Simulation summary

Q: What does HSE06 give for N on O's site next to a vacancy of Sc in cubic Sc2O3 (space group Ia-3)?
A: The binding energy (positive if they attract) (Fermi level at mid-gap) is 0.49 eV, the binding energy (positive if they attract) (Fermi level at the conduction band's bottom) is -1.44 eV and the binding energy (positive if they attract) (between neutral defects) is 4.37 eV.

Q: What does r2SCAN give for the V(O)-V(O) complex in alpha-quartz silica (space group P3₂21, #154) (remark: v_O–v_O(+4) may not be converged)?
A: The binding energy (positive if they attract) (v_O(+2) + v_O(+2) → v_O–v_O(+4)) is 0.56 eV.

Task: estimate the HSE06 result for the Ge(Ga)-F(N) complex in wurtzite gallium nitride.
Answer: binding energy (positive if they attract) (Fermi level at the valence band's top) -1.49 eV, binding energy (positive if they attract) (Fermi level at mid-gap) -1.21 eV, binding energy (positive if they attract) (Fermi level at the conduction band's bottom) 0.96 eV and binding energy (positive if they attract) (between neutral defects) 0.96 eV

Q: What does r2SCAN give for the V(Hf)-Ti(Hf) complex in hafnium silicate (space group I4₁/amd, #141) (remark: the host may rearrange around Ti_Hf–v_Hf(+2); the host may rearrange around v_Hf(+2))?
A: The binding energy (positive if they attract) (Ti_Hf(0) + v_Hf(+2) → Ti_Hf–v_Hf(+2)) is 0.64 eV.

Q: What does HSE06 give for La on Hf's site next to Ta on Hf's site in HfZrO4 (space group Pc) (an ordered alloy) (remark: some electrons of La_Hf–Ta_Hf(-3) may be the host's own)?
A: The binding energy (positive if they attract) (La_Hf(-1) + Ta_Hf(-2) → La_Hf–Ta_Hf(-3)) is 0.05 eV.

Task: estimate the HSE06 result for the Li(Mg)-Al(Mg) complex in magnesium oxide (space group Fm-3m, #225).
Answer: binding energy (positive if they attract) (Al_Mg(+1) + Li_Mg(0) → Al_Mg–Li_Mg(+1)) 0.12 eV and binding energy (positive if they attract) (Al_Mg(+1) + Li_Mg(-1) → Al_Mg–Li_Mg(0)) 0.43 eV

Q: What does HSE06 give for the S(O)-Li(Zn) complex in B4 zinc oxide (remark: Li_Zn probably holds its hole too weakly here)?
A: The binding energy (positive if they attract) (Fermi level at mid-gap) is 0.04 eV and the binding energy (positive if they attract) (Fermi level at the conduction band's bottom) is 0.04 eV.

Task: estimate the PBE0 result for the Mg(Zr)-Ge(Zr) complex in monoclinic zirconia (remark: the host may rearrange around Ge_Zr–Mg_Zr(0)).
Answer: binding energy (positive if they attract) (Ge_Zr(0) + Mg_Zr(0) → Ge_Zr–Mg_Zr(0)) 0.72 eV

Task: estimate the r2SCAN result for the S(O)-Be(Ga) complex in beta-gallium oxide (space group C2/m, #12) (remark: S_O(+4) may not be converged; the host may rearrange around S_O(+4)).
Answer: binding energy (positive if they attract) (Be_Ga(-1) + S_O(+4) → Be_Ga–S_O(+3)) 2.65 eV

Q: What does PBE0 give for the N(O)-Ca(Hf) complex in monoclinic hafnium oxide (remark: the host may rearrange around N_O(+3))?
A: The binding energy (positive if they attract) (Ca_Hf(-2) + N_O(+3) → Ca_Hf–N_O(+1)) is 2.30 eV.

Q: What does HSE06 give for the Zn(In)-Si(In) complex in bixbyite indium oxide (remark: the host may rearrange around Si_In–Zn_In(+2); the host may rearrange around Zn_In(+1))?
A: The binding energy (positive if they attract) (Si_In(+1) + Zn_In(+1) → Si_In–Zn_In(+2)) is 0.50 eV.

Task: estimate the r2SCAN result for the La(Al)-C(Al) complex in alpha-alumina.
Answer: binding energy (positive if they attract) (C_Al(+1) + La_Al(+1) → C_Al–La_Al(+2)) 0.99 eV, binding energy (positive if they attract) (C_Al(+1) + La_Al(0) → C_Al–La_Al(+1)) 0.76 eV, binding energy (positive if they attract) (C_Al(0) + La_Al(0) → C_Al–La_Al(0)) 0.94 eV and binding energy (positive if they attract) (C_Al(-1) + La_Al(0) → C_Al–La_Al(-1)) 1.01 eV